Simulation summary

According to DFT-HSE06, a Si dangling bond (backed by two Si and one Ge, a centre of the Pb family) with added SH near the interface of SiO2 on Si0.75Ge0.25(001) strained to Si (0.9 Å into the Si0.75Ge0.25 from interface 1) (remark: one site in one model; the site was built around H, so may be tight; a lower structure may be missing; its depth differs with its charge; not checked against measurements) has a BE relative to a free SH radical (positive = bound), charge state 0 initial and final of 2.87 eV, an energy released on binding a free SH radical, EF at the VBM of Si0.75Ge0.25 of 2.87 eV, an Eb relative to an isolated SH radical (positive if bound), EF at midgap of Si0.75Ge0.25 of 2.87 eV and a binding energy of SH (positive for bound) referenced to the free SH radical, EF at the conduction-band minimum of Si0.75Ge0.25 of 2.52 eV.

According to DFT-HSE06, a Si dangling bond (backed by two C and one N) with added SH near the interface of nitrided SiO2 on 4H-SiC(11-20) (0.7 Å into the 4H-SiC from interface 2) (remark: one site in one model; the site was built around H, so may be tight; a lower structure may be missing; not checked against measurements) has a BE relative to a free SH radical (positive = bound), charge state +1 initial and final of 0.97 eV, a BE relative to a free SH radical (positive = bound), charge state 0 initial and final of 2.64 eV, a binding energy (positive if bound) relative to a free SH radical (Fermi level at the VBM of 4H-SiC) of 1.23 eV, a binding energy (positive if bound) relative to a free SH radical (Fermi level at mid-gap of 4H-SiC) of 2.64 eV and a binding energy (positive if bound) relative to a free SH radical (Fermi level at the CBM of 4H-SiC) of 2.27 eV.

At the HISS level, Ge dangling bond with three Ge back-bonds in the presence of added SH, near the Al2O3/Ge(001) interface (0.5 Å into the Ge from interface 2, the lower (001) face of Ge against Al2O3) (remark: one site in one model; the site was built around H, so may be tight; a lower structure may be missing; not checked against measurements) shows a BE relative to a free SH radical (positive = bound), charge state 0 initial and final of 1.90 eV, an Eb (positive = bound) vs. free SH radical, EF = E_VBM of Ge of 1.90 eV, an energy released on binding a free SH radical, Fermi level at the middle of the Ge band gap of 1.80 eV and an Eb relative to an isolated SH radical (positive if bound), EF at the conduction-band minimum of Ge of 1.34 eV.